Computed values

Formula	Case	Functional	Remark	Polarisation switching barrier [meV per formula unit]	Energy of the switched state relative to the initial state, with the dopant sites unchanged [meV per formula unit]	Half of the polarisation reversal 2P_s along the c-axis [μC cm⁻²]
In-doped wurtzite GaN with In on 16.7% of cation sites	(0001) film with ε_xx = ε_yy = -2% in the film plane, one Ga40In8N48 SQS supercell, all dipoles reversed together via the layered hexagonal structure	LDA	not checked against measurements	648.0	0.2	140.1